1. amorphous SiO2 with 4.1 OH per nm², band of the bend of CH bonded to two C and Hf (the 6th highest in wavenumber of 6 such; 3 modes per cell) at the reacting site after the step O-H* + O-Hf(C5H5)(NMe2)2* → (O)2Hf(C5H5)(NMe2)* + HNMe2 (earlier: HfCp(NMe2)3 binds at O-H and loses NMe2 as HNMe2), 1.5 nm² cell: PBEsol (remark: not checked against measurements; one small patch, and a learned potential made the glass; the product may have lower forms) IR intensity per cell from the dynamic dipole normal to the surface 78 km/mol
2. gaseous bis(1-dimethylamino-2-methyl-2-propoxo)nickel (Ni(dmamp)2), C atom (bonded to 2 H, N and C; one of 2 alike), isolated molecular species: r²SCAN+rVV10 smallest bond length d(C–H) 1.09 Å, largest bonded C–H distance 1.10 Å, C-N bond distance 1.50 Å, d(C–C) 1.53 Å
3. the reaction Ru(tmm)(CO)3* → Ru(CH2C(CH)CH2)(CO)3* + H* on Ru(10-11), tmm: trimethylenemethane: harmonic transition-state theory on rev-vdW-DF2 (remark: this method missed its lab check on barriers) log₁₀ of the forward rate constant kf (s⁻¹) at 200 °C 8.8, log₁₀ of the forward rate constant kf (s⁻¹) at 300 °C 9.6, log₁₀ of the forward rate constant kf (s⁻¹) at 400 °C 10.1, base-10 logarithm of the per-site reverse rate constant in s⁻¹ at 300 °C and unit coverages 1.6, common logarithm of the reaction probability per molecule striking the surface from the gas at 300 °C 0.0
4. unsupported 5-cation-layer Hf₀.₅Zr₀.₅O₂ (1̄11) slab cleaved from the monoclinic P21/c phase, Hf and Zr on alternate atomic planes, top and bottom surfaces each with 2 × (2 F in place of one O) per 44 Å² cell: r²SCAN+rVV10 (remark: not checked against measurements) layer-averaged cation Bader charge (cation layer 1, numbered from the side with the higher vacuum level) 2.69 e, layer-averaged cation Bader charge (cation layer 2, numbered from the side with the higher vacuum level) 2.66 e, layer-averaged cation Bader charge (cation layer 3, numbered from the side with the higher vacuum level) 2.66 e, layer-averaged cation Bader charge (cation layer 4, numbered from the side with the higher vacuum level) 2.66 e, layer-averaged cation Bader charge (cation layer 5, numbered from the side with the higher vacuum level) 2.71 e